Computed values

At the RPBE-D3//r2SCAN+rVV10 level, AlMe2(OiPr) adsorbed on bare monoclinic HfO2(001) (not dissociated, surface concentration 0.95E14 cm-2) (remark: not checked against measurements; counts from the monomer, though the vapour can be largely dimers; the surface is metastable, as it has a lower form; at best metastable, as a reacted form is lower in r2SCAN+rVV10; a bond of the surface opens) shows an electronic adsorption energy ΔE_ads, exothermic negative of -3.40 eV. According to HSE06-D3(BJ)//r2SCAN+rVV10 with a ωB97M-V cluster correction, the etch step (*O)3Si(OH) + HF(g) + H2O(g) → (*O)3SiF + H2O(g) + H2O(g) (HF replacing OH, with H2O as the proton's relay) on amorphous SiO2 carrying 2.1 O-bound trimethylsilyl groups and 2.1 OH on each square nanometer (at the silicon atom originally bound to oxygen at 1.60, 1.61, 1.62 and 1.65 Å, with the 1.62 Å bond being cleaved, 1.45 nm² slab model) (remark: r2SCAN+rVV10 missed its lab check on barriers; one patch of a glass that a learned potential made; one site of one small amorphous model) has an activation barrier relative to the adsorbed reactants of 0.90 eV, a relative TS energy (separated reactants = 0) of -0.17 eV, a reverse barrier from the adsorbed products of 0.91 eV and an overall reaction barrier, taken as the greatest climb from any state to a later one on the energy profile including desorption of 1.07 eV.